DFT results

Q: What does r²SCAN+rVV10 give for hydroxylated monoclinic HfO2(001) with a bridging OH coverage of 7.6 per nm², in which 1.9 OH per nm² have been replaced by Br (periodic surface cell, 1.05 nm² in area)?
A: The VBM of the upper half of the slab vs. vacuum is -6.83 eV and the LUMO energy of the top half of the slab with respect to the vacuum level is -2.80 eV.